Simulation summary

Compound; Case; Functional; Remark; Mean size of the quadrupole coupling C_Q of ¹⁷O (over all) [MHz]; Mean size of the quadrupole coupling C_Q of ¹⁷O (over the 63 bonded to 3 metals) [MHz]; Mean size of the quadrupole coupling C_Q of ¹⁷O (over the 32 bonded to 4 metals) [MHz]
low-density a-InGaZnO4 (ρ = 5.24 g/cm³); 96 O atoms, defect-free, melt-quenched sample 3; r2SCAN; "such values missed their lab check; a learned potential made the glass"; 4.03; 4.71; 2.66